Simulation summary

With DFT (LDA), we obtain for Hf5Te4 in I4/m, No. 87 an electronic density of states near the Fermi level (within about 0.2 eV) of 0.559 states/eV per atom.